First-principles data

We ran r²SCAN+rVV10 on a lone Cu ad-atom on W(110) and found that its nearest-neighbor W distance at the lowest-energy site is 2.49 Å, its adatom height at the lowest-energy site, relative to the outermost atom of the clean surface is 1.88 Å, its QTAIM (Bader) charge at the minimum-energy site is -0.23 e and its Hirshfeld spin moment (absolute value) of the adsorbed atom at its global-minimum adsorption site is 0.00 Bohr magnetons.